First-principles data

1. Ag$_6$Pt$_5$ (#8), Al substitutional on Pt (next to 8 Ag and 4 Pt), 1 in 15: HSE12s electronic density of states near the Fermi level (within about 0.4 eV) 0.348 states/eV per atom
2. Y5Ga2Sn (Fmmm), neutral Sn-on-Ga antisite, 32-atom cell: HISS electronic density of states near the Fermi level (within about 0.4 eV) 0.629 states/eV per atom
3. B2 CuPd (#221), Hf substitutional on Pd, 1 in 16: mBEEF (remark: doubtful: the average over energy may be far from the value at the Fermi level itself, and can even change the other way) electronic density of states near the Fermi level (within about 0.4 eV) 0.424 states/eV per atom
4. Ga$_2$Pt$_2$CaBa (#164), neutral missing Ca atom, 24-atom cell: HSE06 electronic density of states near the Fermi level (within about 0.4 eV) 0.478 states/eV per atom
5. Al$_4$CuPt$_3$Ca$_2$ (#115), neutral missing Al atom (site 1 of 3), 30-atom cell: PBEsol (remark: doubtful: it relaxed to a cell whose proportions differ from the given one's by over 8%) electronic density of states near the Fermi level (within about 0.4 eV) 0.479 states/eV per atom
6. tetragonal V$_2$ZnO$_4$, Au substitutional on vanadium, 1 in 8: r2SCAN (remark: not the ground state) electronic density of states near the Fermi level (within about 0.4 eV) 0.253 states/eV per atom, spin polarization near E$_F$ 99.56 %, M$_{tot}$ per cell 12 μB, maximum local spin moment 1.604 μB
7. Zr$_2$HfSe$_3$Te$_3$ (#156): rVV10 electronic density of states near the Fermi level (within about 0.4 eV) 0.276 states/eV per atom
8. CrZrGe (#157), neutral missing Zr atom, 27-atom cell: LDA electronic density of states near the Fermi level (within about 0.4 eV) 0.773 states/eV per atom, spin polarization near E$_F$ -9.41 %, M$_{tot}$ per cell 19.05 μB, maximum local spin moment 2.720 μB
9. Sn$_5$Ge$_3$Si$_4$ (#6): LDA electronic density of states near the Fermi level (within about 0.4 eV) 0.088 states/eV per atom
10. Pb$_2$NiPtO$_6$ (#146): HSE06 (remark: not the ground state) electronic density of states near the Fermi level (within about 0.4 eV) 0.003 states/eV per atom, maximum local spin moment 1.745 μB
11. triclinic CuWO4 (P-1), Ti substituting for Cu, 1 in 4: vdW-DF-C09 (remark: not the ground state) electronic density of states near the Fermi level (within about 0.4 eV) 0.322 states/eV per atom, spin polarization near E$_F$ -42.67 %, M$_{tot}$ per cell 0.999 μB, maximum local spin moment 0.281 μB
12. Ni$_2$CoV$_2$Si$_4$ (#156): HSE06 electronic density of states near the Fermi level (within about 0.4 eV) 0.292 states/eV per atom, spin polarization near E$_F$ -25.17 %, maximum local spin moment 1.073 μB